Calculated properties

Task: estimate the r2SCAN+SOC result for K3LuP2 [Ibam].
Answer: r²SCAN bandgap including SOC 1.53 eV

Task: estimate the r²SCAN result for YCu2 [Imma].
Answer: CIE L* 83, CIE 1976 a* coordinate 7, b* value 15 and CIELAB chroma 17

Task: estimate the r2SCAN+rVV10 result for AuScTe2 [Amm2].
Answer: distance between the nearest gold and tellurium atoms 2.79 Å and distance between the nearest scandium and tellurium atoms 2.99 Å

Task: estimate the r2SCAN+rVV10 result for C24H28Nd2O26 [P-1].
Answer: formation energy from the elements -0.95 eV per atom

Task: estimate the r2SCAN+rVV10 result for Ca4SbAsBr2 [P2/m].
Answer: volume 29.6 Å3/atom

Task: estimate the r²SCAN result for Co2RhAl8 [Immm].
Answer: interband part of Im ε(ω) at a photon energy of 3 eV 19 and interband part of Im ε(ω) at a photon energy of 5 eV 15

Task: estimate the r2SCAN+U result for Li3Cr2(CO3)2(PO4)2 [P1].
Answer: CBM effective mass 6.90 m_0

Q: What does r²SCAN give for ScNiSb2 [P4/nmm]?
A: The resistivity–mean free path product along the worst axis is 29.9 ×10⁻¹⁶ Ω m².